Computed values

Within r2SCAN on HSE06 geometries, an Os-for-Hf substitution in monoclinic HfO₂ (P2₁/c, #14) (charge +1, spin 3/2, about C1 symmetry, nucleus: O with 3 Hf at 2.06 to 2.13 Å, 2.77 Å from the atom with the most spin) (remark: in a test radical the isotropic part was over 25% off the all-electron value) is found to have a ¹⁷O A_iso of -4.91 MHz and an anisotropic ¹⁷O hyperfine coupling constant b (A∥ = a + 2b) of -2.08 MHz.
A C atom (in C6H18ClGaSbSi2; bonded to 3 H and Si; one of 6 alike) of the adsorbed product of the step O-GaCl2* + Sb(SiMe3)3 → O-GaCl(Sb(SiMe3)2)* + SiMe3Cl (earlier: GaCl3 monomer binds at O-H and loses Cl as HCl) on α-cristobalite SiO2(101) with 4.9 single silanols per nm² (coverage 0.61 per nm²) was studied in HSE06 ΔSCF on r2SCAN+rVV10 geometries (remark: not checked against measurements; the product may have lower forms; less sure, as electrons probably drifted into a level that the hole pulls down), where its core-level C 1s binding-energy shift (relative to C bonded to 3 H and Si in gaseous Sb(SiMe3)3) equals 0.08 eV.